magnesium mercury zinc sulfide (Mg2HgZnS4) [I-42m], substitutional La on the Hg site (LaHg) by r2SCAN with HSE06 band edges (remark: further charges may be stable) → number of unpaired spins in charge state +1 0.00, number of unpaired spins in charge state 0 1
BaAu5 intermetallic [P6/mmm], (11-21) face, terminated by a half layer of Au, with BaAu4 beneath by r²SCAN → isotropic surface stress f (tensile positive) 1.6 N/m
Ba7SrPd3 intermetallic [Cm], (110) face, BaSr-terminated, with 2 Ba beneath by r2SCAN+rVV10 → work function φ 2.49 eV
corundum Al2O3 [R-3c], F–vacancy pair moving on the O sublattice, 3+ charge state by HSE06 (remark: The guest and the vacancy have formal charges of one sign, so they may repel, and be kept together only by the definition) → energy barrier for three-dimensional migration 1.50 eV, highest solute-jump saddle-point energy E_sp 1.50 eV
orthorhombic CsPbBr3 [Pnma], (100) face, Br-terminated, with Cs beneath, from the bulk band edges by HSE06 → electron affinity χ 2.94 eV
monoclinic Ba2BiSbO6, substitutional N on the O site (NO), Wyckoff position 8j (0.03, 0.27, 0.3), chemical potential limit giving the lowest defect formation energy by r2SCAN with HSE06 band edges → defect formation energy at mid-gap 2.78 eV
terbium holmium sulfide (TbHo3S6) [P2_1/m], substitutional F on the S site (FS), 2e site, x = 0.81, y = 0.25, z = 0.25, in the growth limit that most favours the defect by r2SCAN with HSE06 band edges → defect formation energy at mid-gap -0.25 eV
C4H14MnN8O6 [P-1], (121) face, H-terminated, with H, O, H and CHNO2 beneath, from the bulk band edges by HSE06 → ionisation energy 5.54 eV
strontium tantalum oxide (Sr2Ta2O7) [Cmcm], O vacancy defect (VO), Wyckoff site 8f, x = 0, y = 0.21, z = 0.01, optimal growth conditions for forming this defect by r2SCAN with HSE06 band edges (remark: further charges may be stable; The perfect crystal gains by a distortion that a defect or a carrier set off in another calculation, so it is probably unstable at 0 K, and these numbers are for the undistorted form) → defect formation energy at mid-gap -2.11 eV
Ni5Pt2 [C2/m], (001) surface, ending in half a plane of Ni over Pt by r²SCAN → γ_surf 2.28 J/m2
akimotoite (MgSiO3) [R-3], Mg vacancy defect (VMg), in the growth limit that most favours this defect by r2SCAN with HSE06 band edges → energy of formation for net charge -1 with the electron chemical potential at the VBM 4.93 eV, energy of formation for net charge -2 with the electron chemical potential at the VBM 7.49 eV
barium strontium tin oxide (Ba4SrSn5O15) [P4/mmm], (102) face, SrO-terminated, with SnO2 beneath, from the bulk band edges by HSE06 → electron affinity χ 3.28 eV
CaNi3 [R-3m], (10-11) surface, ending in half a plane of Ca over Ni by r²SCAN → sphere-integrated magnetic moment of the topmost nickel atoms 0.59 μ_B
H1 N2 P1 [P2_12_12_1], (010) face, H-terminated, with N and N beneath by r²SCAN → filled surface-state position with respect to the VB maximum 1.04 eV, bulk CBM minus lowest unoccupied surface-state energy 1.06 eV, isotropic surface stress f (tensile positive) -0.4 N/m
Mg5In5Ga2 intermetallic [C2/m], (311) face, Mg5In5Ga2-terminated, with Mg5In5Ga2 beneath by r²SCAN → outward relaxation of surface Mg atoms relative to the slab center -0.06 angstrom, outward relaxation of surface Ga atoms relative to the slab center -0.14 angstrom
hafnium zirconium carbide (Hf4ZrC4) [I4/m], (101) face, Hf-terminated, with C and Hf beneath by r²SCAN → isotropic surface stress f (tensile positive) 0.6 N/m
CdIn4P4Se [R3m], (0001) surface, ending in half a plane of Se over Cd and, on the other side, ending in half a plane of Se over In by r2SCAN+rVV10 → avg. surface energy γ_s 1.17 J/m2, tensile surface stress averaged over both faces and all in-plane directions 1.1 N/m
baddeleyite-type HfO2, complex formed by substitutional Ta on the Hf site and substitutional Al on the Hf site (TaHf–AlHf) by r²SCAN (remark: the host may rearrange around Al_Hf–Ta_Hf(+2)) → (2+/+) defect level above the top of the valence band -0.31 eV
Mg2NiTa2O8 [C2/c], (001) surface, ending in O over 2 O by r2SCAN+U → calculated E_g,surf 3.23 eV
barium copper sulfide (BaCu4S3) [Cmcm], S vacancy defect (VS), Wyckoff site 8f, x = 0, y = 0.35, z = 0.55, optimal growth conditions for forming this defect by r2SCAN with HSE06 band edges (remark: further charges may be stable; The perfect crystal gains by a distortion that a defect or a carrier set off in another calculation, so it is probably unstable at 0 K, and these numbers are for the undistorted form) → defect formation energy at mid-gap 1.72 eV
molybdenum sulfide (MoS2) [P6_3/mmc], substitutional Nb on the Mo site (NbMo) by HSE06 (remark: The perfect crystal gains by a distortion that a defect or a carrier set off in another calculation, so it is probably unstable at 0 K, and these numbers are for the undistorted form) → (0/-) defect level above the top of the valence band 0.43 eV, (0/-) defect level below the bottom of the conduction band 1.32 eV
La2O3 [P-3m1], Fe migration by the interstitial mechanism, hexagonal, charge +3, unpaired electrons: 5 by r²SCAN (remark: The lowest form's or the saddle's largest moves, in the smaller cell and then in HSE06, add up to over 0.8 Å, so HSE06's value is less sure) → 2D migration barrier in the (0 0 1) plane 0.94 eV, activation barrier for 3D migration (upper bound) 2.42 eV
strontium titanium oxide (SrTiO3) [Imma], (101) face, Sr2O2-terminated, with O beneath and, on the other side, O-terminated, with Ti2O2 beneath by r²SCAN → avg. surface energy γ_s 1.25 J/m2, filled surface-state position with respect to the VB maximum 1.04 eV, bulk CBM minus lowest unoccupied surface-state energy 0.19 eV, tensile surface stress averaged over both faces and all in-plane directions 1.7 N/m
La4Sb3 [I-43d], (100) surface, ending in Sb over 2 La by r2SCAN+rVV10 → work function φ 3.28 eV